First-principles data

Q: What does r2SCAN+D4 give for tungstenite (tungsten disulfide) [#194]?
A: The calculated EP at the smallest direct gap is 4.00 eV and the calculated offset of the absorption edge above Eg is 0.71 eV.

Task: estimate the r2SCAN+rVV10 result for Ba₂NI [#166].
Answer: calculated EP at the smallest direct gap 0.01 eV

Q: What does r2SCAN+rVV10 give for SrGe2S5 [Fd-3m]?
A: The calculated EP at the smallest direct gap is 0.00 eV.

Task: estimate the PBE result for AgLaOTe [#129] (gap: HSE06, wavelength: 589, thickness: 500).
Answer: calculated EP at the smallest direct gap 3.40 eV

Q: What does r2SCAN+rVV10 give for Tc₄O₁₁F₆ [#2]?
A: The calculated EP at the smallest direct gap is 0.03 eV.

Task: estimate the r²SCAN result for TiNbSbO₆ [#2].
Answer: calculated EP at the smallest direct gap 0.00 eV

Task: estimate the r2SCAN+rVV10 result for K₂P₂S₆ [#71].
Answer: calculated EP at the smallest direct gap 0.00 eV

Q: What does r²SCAN give for 2H-MoTe2 [P63/mmc]?
A: The calculated EP at the smallest direct gap is 1.45 eV.

Q: What does r²SCAN give for K₃Sb₄O₁₀(BO₃) [#2]?
A: The calculated EP at the smallest direct gap is 0.03 eV.

Q: What does r²SCAN give for Hg3SnF6 [R-3]?
A: The calculated EP at the smallest direct gap is 3.91 eV.

Q: What does r2SCAN+rVV10 give for MgAl₂Te₄ [#166]?
A: The calculated EP at the smallest direct gap is 0.39 eV and the calculated offset of the absorption edge above Eg is 0.92 eV.

Q: What does r2SCAN+rVV10 give for MgGa2S4 [R-3m]?
A: The calculated EP at the smallest direct gap is 0.63 eV.